bismuth oxyselenide (space group I4/mmm), (101) slab, 7.4-Å-thick slab / HSE06@PBE / computed electronic band gap 2.55 eV
Ba6SiGeI4 (space group Fdd2), (010) surface, 3.6 Å film / DFT (PBE) / computed electronic band gap 0.52 eV
LiSc2Ga2 (space group P4/mbm) / PET-MAD-S 1.6 (machine-learned potential) / volume 19.4 Å³/atom
Sn<sub>2</sub>Ge<sub>2</sub>SeS<sub>2</sub>Te (space group Pm) / DFT-LDA / K<sub>0</sub> 39 GPa
diamond cubic silicon (space group Fd-3m), (001) slab, H-terminated 20.5 Å slab / PET-OMat-S (machine-learned potential) / E<sub>surf</sub> with the bulk solid and H<sub>2</sub> molecules as reference states 0.381 J/m²
Mn<sub>2</sub>CoAl (space group F-43m), neutral aluminum antisite on the cobalt site, supercell of 32 atoms / r2SCAN meta-GGA (remark: doubtful: the moment doesn't fit the electron count, so bands are partly filled on this k-mesh) / net spin magnetisation per cell 67.55 Bohr magnetons / maximum site-projected spin moment 3.744 Bohr magnetons
wurtzite zinc oxide (space group P6<sub>3</sub>mc), (10-10) slab, 8.5-Å-thick slab / DFT (PBEsol) (remark: doubtful: it includes the strain energy of another functional's geometry) / E<sub>surf</sub> 1.15 J/m²
GeSc2SeTe3 (space group Imm2), neutral Te vacancy (site 1 of 3), 35-atom cell / HSE06 hybrid DFT / computed largest energy gap near the Fermi level 0.936 eV / computed E<sub>gap</sub> (HOMO-LUMO) 0.936 eV